DFT results

- Ta1 Ti1 W2 (space group Imm2): vdW-DF2 formation enthalpy -0.07 eV atom⁻¹
- Mg1 Ru2 Sc3 (space group P4/mmm): vdW-DF2 (remark: doubtful: it includes the strain energy of another functional's geometry) formation enthalpy -0.54 eV atom⁻¹
- Ag1 Ca2 (space group I4/mcm): HSE06 hybrid DFT (remark: doubtful: it includes the strain energy of another functional's geometry) formation enthalpy -0.20 eV atom⁻¹
- Au1 Ge3 Pd3 Sn1 Sr2 (space group Cm): SG4 (remark: doubtful: it includes the strain energy of another functional's geometry) formation enthalpy -0.68 eV atom⁻¹
- Mn2GeBr6 (space group C2/m): rMS-RPBEl (remark: doubtful: it includes the strain energy of another functional's geometry) formation enthalpy -0.76 eV atom⁻¹
- Cs2 Ge1 Se4 Sn1 Sr1 (space group Cm): revTPSS (remark: doubtful: it includes the strain energy of another functional's geometry) formation enthalpy -1.13 eV atom⁻¹
- Hf1 N1 Nb2 (space group P4/nmm): PET-OMat-S (machine-learned potential) formation enthalpy -0.85 eV atom⁻¹
- Cr1 Mn1 Ru1 Sb1 (space group F-43m): r2SCAN meta-GGA (remark: doubtful: it includes the strain energy of another functional's geometry) formation enthalpy 0.09 eV atom⁻¹
- Al3 Ga1 In2 N12 Sc6 (space group P-1): r2SCAN meta-GGA formation enthalpy -1.38 eV atom⁻¹
- TiCoNiZn (space group F-43m): r2SCAN meta-GGA formation enthalpy -0.32 eV atom⁻¹
- Sn1 Te2 (space group R-3m), two-dimensional (2D) nanosheet, 1L nanosheet: DFT-LDA (remark: doubtful: it includes the strain energy of another functional's geometry) formation enthalpy -0.05 eV atom⁻¹
- B82-Zr<sub>2</sub>Al (space group P6<sub>3</sub>/mmc): HSE06 hybrid DFT formation enthalpy -0.40 eV atom⁻¹
- Br6 Cd1 Ta1 V1 (space group Cm): rev-vdW-DF2 formation enthalpy -0.92 eV atom⁻¹
- ScAsO4 (space group Cmcm): r2SCAN meta-GGA formation enthalpy -2.46 eV atom⁻¹
- Ba5Nb4O15 (space group P-3m1): r2SCAN+D3(BJ)-ATM formation enthalpy -3.25 eV atom⁻¹
- Cr1 Mn3 Ni2 (space group Amm2): r2SCAN meta-GGA (remark: doubtful: it includes the strain energy of another functional's geometry) formation enthalpy 0.39 eV atom⁻¹
- Bi3 In1 Pd4 (space group Imm2): r2SCAN+SOC (remark: doubtful: it includes the strain energy of another functional's geometry) formation enthalpy -0.30 eV atom⁻¹
- Ba2PbNb2O8 (space group R-3m): r2SCAN meta-GGA formation enthalpy -2.84 eV atom⁻¹
- Cd2 N3 Ta1 (space group C2/m): vdW-DF-C09 (remark: doubtful: it includes the strain energy of another functional's geometry) formation enthalpy -0.58 eV atom⁻¹
- C5 Nb1 Ta2 V2 (space group I4/mmm): PET-OMat-S (machine-learned potential) formation enthalpy -0.51 eV atom⁻¹
- In1 Nb1 O4 (space group P2/c): SevenNet-0 (machine-learned potential) formation enthalpy -2.21 eV atom⁻¹
- ordered Mg<sub>0.25</sub>Cd<sub>0.25</sub>Zn<sub>0.5</sub>Te<sub>0.375</sub>Se<sub>0.625</sub> (space group Pm): SOGGA (remark: doubtful: it includes the strain energy of another functional's geometry) formation enthalpy -0.56 eV atom⁻¹
- Cs4IrO4 (space group C2/m): WC (remark: doubtful: it includes the strain energy of another functional's geometry) formation enthalpy -1.24 eV atom⁻¹
- ordered HgS<sub>0.6</sub>Se<sub>0.4</sub> (space group C2): HSE06 hybrid DFT (remark: doubtful: it includes the strain energy of another functional's geometry) formation enthalpy -0.24 eV atom⁻¹
- TaW2S4Se2 (space group Cm): DFT-LDA (remark: doubtful: it includes the strain energy of another functional's geometry) formation enthalpy -0.98 eV atom⁻¹
- Zr2InAl (space group P4/mmm): r2SCAN+rVV10 formation enthalpy -0.49 eV atom⁻¹
- GaAlSTe2 (space group Cc): DFT-LDA (remark: doubtful: it includes the strain energy of another functional's geometry) formation enthalpy -0.50 eV atom⁻¹
- Hf4GeC2P (space group P-6m2): HSE06 hybrid DFT (remark: doubtful: it includes the strain energy of another functional's geometry) formation enthalpy -1.07 eV atom⁻¹
- Fe2Co3PtNi2 (space group Cmmm): HSE06 hybrid DFT (remark: doubtful: the cell isn't fully relaxed) formation enthalpy -0.28 eV atom⁻¹
- Fe1 Ta5 (space group C2/m): PET-OMat-S (machine-learned potential) formation enthalpy -0.03 eV atom⁻¹
- Cr1 Fe1 V1 (space group P4/nmm): TM (remark: doubtful: it includes the strain energy of another functional's geometry) formation enthalpy -0.09 eV atom⁻¹
- Co1 Cr1 Ta1 V1 (space group I4/mmm): DFT (PBEsol) formation enthalpy -0.08 eV atom⁻¹